Simulation summary

a free-standing (111) slab of polar orthorhombic (Pca21) ZrO2 with 5 cation layers (polar axis ∥ c, double-sided HF adsorption at 4 per 46 Å² per face) was studied in r2SCAN+rVV10 (remark: the same calculation in HSE06 missed its lab check; some molecules are loosely bound and turn easily; sensitive to the arrangement of H; the k-mesh can miss a band edge), where its E_vac − E_VBM(bulk) at the positive polar surface equals 6.58 eV and its E_vac − E_VBM(bulk) at the negative polar surface equals 8.85 eV.

a freestanding (112)-oriented tetragonal HfO2 (P42/nmc) thin film with a thickness of 5 cation layers (symmetry-restricted bare slab, Miller indices for a 3.6 × 3.6 × 5.2 Å cell) was studied in one-shot HSE06 on r2SCAN+rVV10 orbitals and geometries (remark: this method missed its lab check; keeps its phase only while its symmetry is held; the k-mesh can miss a band edge), where its ionisation energy I from bulk Ev (mean of top and bottom faces) equals 7.41 eV.

Within r2SCAN+rVV10, a freestanding (101)-oriented tetragonal Hf0.5Zr0.5O2 (P42/nmc) thin film with a thickness of 5 cation layers (Miller indices referred to a 3.6 × 3.6 × 5.2 Å cell, alternating Hf and Zr planes, 1 O adsorbed as peroxide per 45 Å² cell on each surface) (remark: the same calculation in HSE06 missed its lab check; the k-mesh can miss a band edge) is found to have an ionisation energy I from bulk Ev (mean of top and bottom faces) of 8.25 eV.